First-principles data

Q: What does DFT (LDA) give for Ba2IrPdO6 (Fm-3m) (on the lattice of Ba2IrNiO6)?
A: The density of states within about 0.2 eV of the Fermi level is 1.179 states/eV per atom.

Task: estimate the WC result for Ba<sub>2</sub>SnTiO<sub>6</sub> (P4/mmm) (initial structure: P4/mmm).
Answer: volume 13.5 Å³ per atom